First-principles data

LaCuGeO (P4/nmm) / r²SCAN / volume 18.1 Å³ per atom
MgZn4Te5 (P3m1) / r²SCAN+rVV10 / volume 29.1 Å³ per atom